- InSbSTe2 [P1], neutral Sb-on-S antisite (6-fold site), 30-atom cell: rVV10 calculated occupied-unoccupied gap 0.000 eV
- MgHg5SeTe5 [Cm], Tl substituting for Hg (site 4 of 5), 20% Tl: MS1 calculated occupied-unoccupied gap 0.000 eV
- Cs2 Ni1 P2 S6 [P2$_{1}$/c], neutral sulfur-on-phosphorus antisite defect, 44-atom supercell: GGA-PBEsol calculated occupied-unoccupied gap 0.042 eV
- Bi1 Mg2 O6 Y1 [R3], neutral vacant yttrium site, 40-atom supercell: HSE calculated occupied-unoccupied gap 2.111 eV, net spin magnetization integrated over the cell 3 μ_B, highest spin magnetic moment among all atomic sites 0.771 μ_B
- Nb2 O5 [C2/m], substitutional calcium impurity at the niobium site, substitution level 1/8: GGA-PBEsol calculated occupied-unoccupied gap 0.591 eV
- LaCoC2 [P41], Al substituting for Co, 12.5% Al: HSE calculated occupied-unoccupied gap 0.000 eV
- Au1 Cu1 Ga2 O4 [P$\bar{6}$m2], substitutional platinum impurity at the copper site, substitution level 1/4: HSE12s calculated occupied-unoccupied gap 0.421 eV, net spin magnetization integrated over the cell 1 μ_B, highest spin magnetic moment among all atomic sites 0.421 μ_B
- K1 Se4 Ta1 Tl2 [I$\bar{4}$2m], substitutional cadmium impurity at the thallium site, 12.5% Cd-doped: HSE calculated occupied-unoccupied gap 0.693 eV